First-principles data

Crystal & Symmetry & Theory & Result \\
\hline
CuAu-type copper indium ditelluride & - & r²SCAN & net magnetic moment μ 0.0 μB/atom \\
Lu$_6$RuTe$_2$ & P$\bar{6}$2m & GGA-PBE & net magnetic moment μ 0.0 μB/atom \\
NaLiBa2H6 & Fm-3m & r²SCAN & ρ$_{calc}$ 3.71 g/cc; ΔE vs. competing phases 13 meV/atom; cohesive energy per atom 2.62 eV atom⁻¹ \\
Lu$_2$MgS$_4$ & Pnma & r²SCAN & r2SCAN high-frequency relative permittivity 5.13 \\
Li$_4$SeO$_5$ & C2/c & r²SCAN & formation energy from the elements -1.7 eV atom⁻¹ \\
Rb$_3$ScV$_2$O$_8$ & P$\bar{3}$m1 & r2SCAN+rVV10 & formation energy from the elements -2.8 eV atom⁻¹ \\
LaPtSi & P$\bar{6}$m2 & r²SCAN & formation energy from the elements -1.2 eV atom⁻¹ \\
nickel monoxide (NiO) & Fm$\bar{3}$m & a test of r2SCAN+U's magnetic order (no splitting calculated) & average altermagnetic spin splitting (HSE06) 0.000 eV \\
Ba$_3$AsI$_3$ & R3c & r2SCAN+rVV10 & mean atomic volume 40 Å^3/atom \\
Pd$_5$Cl$_{14}$ & C2/m & r2SCAN+rVV10 & ρ$_{calc}$ 3.92 g/cc; ΔE vs. competing phases 49 meV/atom; cohesive energy per atom 2.76 eV atom⁻¹ \\
MnPtO$_3$ & R$\bar{3}$ & r²SCAN & net magnetic moment μ 0.0 μB/atom \\
cation-ordered rock-salt trilithium niobate & - & HSE & calculated band gap 5.7 eV \\